Calculated properties

r2SCAN run on LiBr (space group F-43m) finished: bulk modulus of elasticity = 21 GPa, shear modulus = 7 GPa, Young's modulus = 20 GPa [expt.: LiBr (Fm-3m): bulk modulus 23.8 GPa; LiBr (NaCl structure, Fm-3m): Young's modulus 37.67 GPa (polycrystal, 298 K, Voigt-Reuss-Hill average of single-crystal constants, from single-crystal elastic constants); LiBr (rock salt, Fm-3m): shear modulus 15.06 GPa (295 K, Hill average of single-crystal elastic constants, ultrasonic pulse)]
r2SCAN+U run on B3 O6 V1 (space group P-1) finished: bulk modulus of elasticity = 35 GPa, shear modulus = 27 GPa, Young's modulus = 64 GPa
r2SCAN+U run on Ca1 Cr1 F6 Na1 (space group P312) finished: bulk modulus of elasticity = 68 GPa, shear modulus = 31 GPa, Young's modulus = 80 GPa
r2SCAN+U run on alpha-NaFeO2 (space group R-3m) finished: bulk modulus of elasticity = 128 GPa, shear modulus = 81 GPa, Young's modulus = 200 GPa
r2SCAN+U run on Co1 Li2 O3 (space group Fddd) finished: bulk modulus of elasticity = 133 GPa, shear modulus = 94 GPa, Young's modulus = 229 GPa
PBEsol run on Mg3 Pt4 Zn1 (space group P4/mmm) finished: bulk modulus of elasticity = 152 GPa, shear modulus = 68 GPa, Young's modulus = 177 GPa
r2SCAN run on Ba1 Tl2 (space group P63/mmc) finished: bulk modulus of elasticity = 31 GPa, shear modulus = 20 GPa, Young's modulus = 50 GPa
r2SCAN run on Be2 H6 K1 Li1 (space group C2) finished: bulk modulus of elasticity = 21 GPa, shear modulus = 15 GPa, Young's modulus = 36 GPa
r2SCAN+rVV10 run on CuTaNbSe4 (space group P2/m) finished: bulk modulus of elasticity = 89 GPa, shear modulus = 44 GPa, Young's modulus = 114 GPa
r2SCAN+rVV10 run on N1 Nb1 Te1 (space group P4/nmm) finished: bulk modulus of elasticity = 57 GPa, shear modulus = 29 GPa, Young's modulus = 75 GPa
r2SCAN+rVV10 run on Ba1 I4 Si1 Sr3 (space group C2/m) finished: bulk modulus of elasticity = 17 GPa, shear modulus = 10 GPa, Young's modulus = 26 GPa
r2SCAN run on Pt1 Si4 Zr4 (space group C2/m) finished: bulk modulus of elasticity = 163 GPa, shear modulus = 100 GPa, Young's modulus = 249 GPa
r2SCAN+U run on K1 O4 V2 (space group P21/m) finished: bulk modulus of elasticity = 82 GPa, shear modulus = 40 GPa, Young's modulus = 103 GPa
r2SCAN+U run on Co2 O7 Rb5 (space group Cmce) finished: bulk modulus of elasticity = 22 GPa, shear modulus = 8 GPa, Young's modulus = 22 GPa
r2SCAN run on Mg1 Pt2 Sc1 (space group P4/mmm) finished: bulk modulus of elasticity = 144 GPa, shear modulus = 51 GPa, Young's modulus = 136 GPa
r2SCAN+U run on cesium tetrafluoromanganate(II) (Cs2MnF4) (space group I4/mmm) finished: bulk modulus of elasticity = 38 GPa, shear modulus = 16 GPa, Young's modulus = 42 GPa
r2SCAN+rVV10 run on F3 Tl1 Zn1 (space group Pm-3m) finished: bulk modulus of elasticity = 92 GPa, shear modulus = 37 GPa, Young's modulus = 97 GPa